Calculated properties

YbNi2Ge2 (I4/mmm), (001) surface, ending in Yb over Ge by DFT (r2SCAN) → workfunction 2.63 eV
Ga3AlN4 (Cm), N-on-Ga antisite defect, site 2a at 0 0 0 by hybrid DFT (HSE06) → (+2/+1) CTL above the VBM 0.73 eV, (+2/+1) CTL below the CBM 3.00 eV, (+1/0) CTL above the VBM 1.85 eV, (+1/0) CTL below the CBM 1.88 eV, (0/-1) CTL above the VBM 2.63 eV, (0/-1) CTL below the CBM 1.10 eV
(010) LiSrBO3 surface (P21/c), O termination above Li, from the bulk band edges by DFT (r2SCAN) → electron affinity (EA) 0.58 eV
C6H8CoO4 (C2/c), neutral O-site vacancy, site 8f at 0.1 0.07 0.97, O-rich by r²SCAN+rVV10 → energy of formation 4.87 eV
monoclinic Ga2O3, defect pair of substitutional C on the O site and substitutional Hf on the Ga site by hybrid DFT (HSE06) (remark: C_O–Hf_Ga(+5) may not be converged; the host may rearrange around C_O–Hf_Ga(+5); C_O(+5) may not be converged) → binding energy of the complex (Fermi level at the host's own trapped hole's level, energy released on pairing) -2.40 eV
NiCr2Se4 (C2/m), (40-1) surface, ending in half a plane of Ni over Se by DFT (r2SCAN) → displacement of surface nickel atoms away from the middle of the slab -0.38 angstrom
AgAuCl4 (C2/c), substitutional Mn on the Ag site by r²SCAN+rVV10 with HSE06 band edges → number of singly occupied orbitals in the +1 charge state 5, number of singly occupied orbitals in the 0 charge state 4
(101) Rb2AgCl3 surface (Pnma), Ag termination above 2 Cl, from the bulk band edges by hybrid DFT (HSE06) → electron affinity (EA) 2.45 eV
2H-MoSeS (P63mc), substitutional Mn on the Mo site, in the growth that favours it most by r²SCAN+rVV10 with HSE06 band edges → E_form (EF at midgap) 1.60 eV
(100) Y6Zn23 surface (Fm-3m), Y4Zn3 termination above 4 Zn by DFT (r2SCAN) → workfunction 3.42 eV
Mg0.5Zn0.5Al2O4 (Fd-3m), substitutionally disordered alloy by DFT (r2SCAN) → mixing energy -0.7 meV/atom, Ω (regular solution model) -0.020 eV per shared site, theoretical density 4.10 g/cm3, (V − V_Vegard)/V_Vegard 0.0 %
Sc6Ir7Al16 (Fm-3m), (100) surface, ending in half a plane of Al over Sc4Ir3 by DFT (r2SCAN) → workfunction 4.04 eV
(10-1) Rb2AgAsS4 surface (P-1), Ag termination above Rb2S2, from the bulk band edges by r²SCAN+rVV10 → ionization potential 4.83 eV
(0001) NiNb3S6 surface (P6322), a half layer of Ni termination above 3 S by DFT (r2SCAN) → specific surface energy 0.54 J/m^2
CuMnCrO4 (Imma), (011) surface, ending in half a plane of Mn over Cu by DFT (r2SCAN) → workfunction 3.81 eV
(001) SrMg9Ga3 surface (C2/m), SrGa2 termination above 2 Mg by DFT (r2SCAN) → workfunction 3.01 eV